BIn2LaRu2 [P4/mmm, tetragonal]; DFT (r2SCAN); lattice parameter a 4.306 Å; unit-cell parameter c 6.059 Å